Simulation summary

| compound | symmetry | functional | result |
|---|---|---|---|
| tetragonal Cu₄BaO₄ | P4/nbm | DFT-HSE06 | maximum absolute local magnetic moment on Cu (atomic-sphere integration) 0.44 Bohr magnetons; maximum absolute local magnetic moment on O (atomic-sphere integration) 0.11 Bohr magnetons |
| NaCr2MoF8 | C2/m | DFT-HSE06 | maximum absolute local magnetic moment on Cr (atomic-sphere integration) 3.08 Bohr magnetons; maximum absolute local magnetic moment on Mo (atomic-sphere integration) 1.77 Bohr magnetons |
| monoclinic MnZnLa₂O₆ | C2/m | DFT-HSE06 | maximum absolute local magnetic moment on Mn (atomic-sphere integration) 2.62 Bohr magnetons |
| monoclinic TiF₃ | C2/c | DFT-HSE06 | maximum absolute local magnetic moment on Ti (atomic-sphere integration) 0.72 Bohr magnetons |
| monoclinic RuCrAcO₆ | C2 | DFT-HSE06 | maximum absolute local magnetic moment on Cr (atomic-sphere integration) 1.70 Bohr magnetons; maximum absolute local magnetic moment on Ru (atomic-sphere integration) 1.62 Bohr magnetons; maximum absolute local magnetic moment on O (atomic-sphere integration) 0.14 Bohr magnetons |
| tetragonal RuFeSi₂ | P4/mmm | DFT-HSE06 | maximum absolute local magnetic moment on Fe (atomic-sphere integration) 1.09 Bohr magnetons; maximum absolute local magnetic moment on Ru (atomic-sphere integration) 0.13 Bohr magnetons |
| orthorhombic PtFeO₄ | Cmmm | DFT-HSE06 | maximum absolute local magnetic moment on Fe (atomic-sphere integration) 3.90 Bohr magnetons; maximum absolute local magnetic moment on Pt (atomic-sphere integration) 0.20 Bohr magnetons; maximum absolute local magnetic moment on O (atomic-sphere integration) 0.18 Bohr magnetons |
| Cs2NbI4F2 | I4/mmm | DFT-HSE06 | maximum absolute local magnetic moment on Nb (atomic-sphere integration) 0.40 Bohr magnetons |